## monoclinic Sc4As2PS [P2/m, monoclinic]
DFT (r2SCAN) results
stiffness matrix element C11: 184 GPa
stiffness matrix element C12: 48.6 GPa
stiffness matrix element C13: 60.1 GPa
stiffness matrix element C22: 184 GPa
stiffness matrix element C23: 60.8 GPa
stiffness matrix element C33: 172 GPa

## monoclinic Sr3CaMg [C2/m, monoclinic]
DFT (r2SCAN) results
stiffness matrix element C11: 23.0 GPa
stiffness matrix element C12: 10.8 GPa
stiffness matrix element C13: 11.1 GPa
stiffness matrix element C22: 24.1 GPa
stiffness matrix element C23: 13.5 GPa
stiffness matrix element C33: 18.5 GPa

## rhombohedral CrSiS3 [R-3, rhombohedral]
r2SCAN+rVV10 results
stiffness matrix element C15: -4.7 GPa

## rhombohedral titanium diselenide [R-3m, rhombohedral]
r2SCAN+rVV10 results
stiffness matrix element C11: 113 GPa
stiffness matrix element C12: 25.2 GPa
stiffness matrix element C13: 10.1 GPa
stiffness matrix element C33: 39.1 GPa
stiffness matrix element C44: 4.5 GPa
stiffness matrix element C14: -1.1 GPa

## monoclinic TiTaTe4 [P2/m, monoclinic]
r2SCAN+rVV10 results
stiffness matrix element C11: 95.0 GPa
stiffness matrix element C12: 21.9 GPa
stiffness matrix element C13: 13.5 GPa
stiffness matrix element C22: 98.0 GPa
stiffness matrix element C23: 13.6 GPa
stiffness matrix element C33: 37.1 GPa

## monoclinic gallium niobate [P2/c, monoclinic]
DFT (r2SCAN) results
stiffness matrix element C44: 78.8 GPa
stiffness matrix element C55: 112 GPa
stiffness matrix element C66: 58.8 GPa
stiffness matrix element C15: -11.5 GPa
stiffness matrix element C25: -34.2 GPa
stiffness matrix element C35: -24.4 GPa

## tetragonal TiNbO4 [I41md, tetragonal]
r2SCAN+U results
stiffness matrix element C11: 447 GPa
stiffness matrix element C12: 38.9 GPa
stiffness matrix element C13: 144 GPa
stiffness matrix element C33: 307 GPa
stiffness matrix element C44: 91.7 GPa
stiffness matrix element C66: 43.4 GPa

## tetragonal Sr2FeO3Br [P4/nmm, tetragonal]
r2SCAN+U+rVV10 results
stiffness matrix element C11: 149 GPa
stiffness matrix element C12: 76.1 GPa
stiffness matrix element C13: 31.2 GPa
stiffness matrix element C33: 47.7 GPa
stiffness matrix element C44: 37.0 GPa
stiffness matrix element C66: 78.7 GPa

## calcite-type InBO3 [R-3c]
DFT (r2SCAN) results
stiffness matrix element C11: 337 GPa
stiffness matrix element C12: 143 GPa
stiffness matrix element C13: 119 GPa
stiffness matrix element C33: 199 GPa
stiffness matrix element C44: 72.3 GPa
stiffness matrix element C14: 22.3 GPa

## rhombohedral LiMo6S8 [R-3, rhombohedral]
DFT (r2SCAN) results
stiffness matrix element C15: 0.2 GPa

## Cu2Mo3Se4 [P-1]
DFT (r2SCAN) results
stiffness matrix element C11: 88.7 GPa
stiffness matrix element C12: 21.6 GPa
stiffness matrix element C13: 34.6 GPa
stiffness matrix element C22: 91.4 GPa
stiffness matrix element C23: 38.2 GPa
stiffness matrix element C33: 161 GPa

## NiRh4Ga3 [Pmmm]
DFT (r2SCAN) results
stiffness matrix element C11: 314 GPa
stiffness matrix element C12: 170 GPa
stiffness matrix element C13: 167 GPa
stiffness matrix element C22: 357 GPa
stiffness matrix element C23: 130 GPa
stiffness matrix element C33: 341 GPa